We ran RPBE on a Ge dangling bond (backed by two Ge and one O) near the interface of SiO2 on Ge(001) (0.6 Å into the Ge from interface 1, total charge 0, reaction: Ge• + HCl → Ge-Cl + H) (remark: one path at one site in one model; the released atom ends up bonded, not free; an end point may not be fully relaxed; may include a change elsewhere in the stack; not checked against measurements) and found that its final-state energy on the reaction path, measured from the unreacted neutral dangling bond and isolated HCl is 2.09 eV.